Computed values

## amorphous SiO2 with 4.1 OH per nm², C atom (in C3H10N, which has no bond to the surface; bonded to 3 H and C) of reacted HNEtMe (turned into C3H10N (with H from the slab, with no bond to the surface)), coverage 0.69 per nm²
r2SCAN ΔSCF on r2SCAN+rVV10 geometries results
remark: not checked against measurements; one small patch, and a learned potential made the glass; the surface is metastable, as it has a lower form; other products may be lower
core-level C 1s binding-energy shift (relative to C bonded to 3 H and C in gaseous HNEtMe): 0.32 eV
initial-state part of the C 1s shift (relative to C bonded to 3 H and C in gaseous HNEtMe): 1.04 eV
final-state (screening) part of the C 1s shift (relative to C bonded to 3 H and C in gaseous HNEtMe): -0.72 eV

## bare Ru(0001), C atom (in C9H9O3Ru; bonded to O and Ru; one of 3 alike) of the adsorbed product of the step Ru(dmbd)(CO)3 → C9H9O3Ru* + H* (Ru(dmbd)(CO)3 dissociates at a C-H bond of one of the diene's methyls; dmbd = 2,3-dimethylbutadiene), coverage 0.99 per nm²
PBEsol ΔSCF on r2SCAN+rVV10 geometries results
remark: not checked against measurements; the product may have lower forms; a charge-transfer final state, so the main line may lie higher
C 1s core-level shift (work function of the adsorbate-free surface added) with respect to C bound to O and Ru in gaseous Ru(dmbd)(CO)3: -1.13 eV